Calculated properties

| compound | symmetry | theory | result |
|---|---|---|---|
| CaMo2O2(PO4)2 | C2/c | r2SCAN+U | bulk modulus 124 GPa |
| CuSbSe3Tl | No. 11 | r2SCAN+rVV10 | interband ε2 (0.5 eV) 19; interband ε2 (0.75 eV) 13; interband ε2 (1 eV) 11; interband ε2 (1.25 eV) 5.2; interband ε2 (1.5 eV) 3.5; interband ε2 (2 eV) 9.8 |
| Ca2In5Mg | No. 139 | r2SCAN | states at the Fermi level per eV per atom of its element (Ca 3d) 0.45; states at the Fermi level per eV per atom of its element (In 5s) 0.063; states at the Fermi level per eV per atom of its element (In 5p) 0.35 |
| C32H28Br2CuN4 | No. 2 | r2SCAN+rVV10 | nearest neighbours (H–C) 1.08 Å; nearest neighbours (N–C) 1.32 Å; nearest neighbours (C–C) 1.38 Å; nearest neighbours (N–Cu) 1.94 Å; nearest neighbours (Cu–Br) 2.46 Å |
| CsAs2Se3 | Pnma | r2SCAN+rVV10 shifted to the HSE06 gap | refractive index at 589 nm (along a) 3.49; refractive index at 589 nm (along b) 3.15; refractive index at 589 nm (along c) 3.35 |
| CaY2Si3O10 | P-1 | r2SCAN | elastic constant (C11) 243 GPa; elastic constant (C12) 33.2 GPa; elastic constant (C13) 41.8 GPa; elastic constant (C22) 197 GPa; elastic constant (C23) 49.2 GPa; elastic constant (C33) 201 GPa |
| BaNi2Ga9 | P6/mmm | r2SCAN | states at the Fermi level per eV per atom of its element (Ba 5d) 0.35; states at the Fermi level per eV per atom of its element (Ni 3d) 0.44; states at the Fermi level per eV per atom of its element (Ga 4s) 0.13; states at the Fermi level per eV per atom of its element (Ga 4p) 0.17 |
| BiCuEu | No. 194 | r2SCAN+rVV10 | elastic constant (C11) 119 GPa; elastic constant (C12) 42.8 GPa; elastic constant (C13) 30.3 GPa; elastic constant (C33) 54.9 GPa; elastic constant (C44) 35.4 GPa |